{"formula": "BiCaO2I", "sg": "Cmcm", "case": "(110) facet, d_slab = 10.5 Å", "xc": "PBEsol", "CBM depth below vacuum [eV]": 2.23}
{"formula": "Hf5Ge3", "sg": "P63/mcm", "case": "Ti substitutional on Hf (8-fold site), x_Ti = 10%", "xc": "r2SCAN", "near-Fermi-level density of states (DOS, window half-width ≈ 0.4 eV) [states/eV per atom]": 0.473}
{"formula": "CaO", "case": "Pd substitutional on Ca, 1 of 16 replaced", "xc": "rev-vdW-DF2", "total spin moment per cell [Bohr magnetons]": 1.999, "largest on-site spin moment [Bohr magnetons]": 1.164}
{"formula": "CuAu5", "sg": "P-62m", "case": "(10-10) facet, d_slab = 12.7 Å", "xc": "HSE06", "computed energy band gap [eV]": 0.00}
{"formula": "Sn3GeTe4", "sg": "Amm2", "xc": "r2SCAN+rVV10", "average nearest-neighbor distance around Sn (CN = 6) [Å]": 3.134}
{"formula": "Sn2Ru3Sc", "sg": "P-3m1", "xc": "r2SCAN", "formation enthalpy [eV atom⁻¹]": -0.45}
{"formula": "W3V3N4", "sg": "P4mm", "case": "neutral W monovacancy (site 3 of 3), 40-atom supercell", "xc": "PBEsol+DMFT", "largest persistent d-electron local moment in the paramagnet [Bohr magnetons]": 0.262, "largest unscreened (instantaneous) d-shell local moment [Bohr magnetons]": 1.770}
{"formula": "CaSb2O4", "sg": "C2/m", "case": "sheet, 2 layers", "xc": "HISS", "VBM depth below vacuum [eV]": 5.92}
{"formula": "Hg3CdS2Te2", "sg": "R3m", "case": "(11-20) facet, d_slab = 10.9 Å", "xc": "r2SCAN", "surface formation energy [J m⁻²]": 0.14}
{"formula": "Al4CuNiCo2", "sg": "P4mm", "case": "Rh substitutional on Co (site 2 of 2), 1 of 8 replaced", "xc": "PBEsol", "lattice constant a [Å]": 2.866, "unit cell dimension c [Å]": 11.58, "⟨d⟩ from the doped site to its 8 NNs [Å]": 2.512, "change in average atomic volume [%]": 1.114}
{"formula": "Cu2MgSiS2TeSe", "sg": "Cm", "xc": "optPBE-vdW", "remark": "doubtful", "directional harmonic mean hole mass ⟨1/mh*⟩⁻¹ [m₀]": 0.623}
{"formula": "Ni4CaBaGe2", "sg": "P-6m2", "case": "(11-20) facet, d_slab = 10.2 Å", "xc": "HSE12s", "vacuum work function [eV]": 3.16}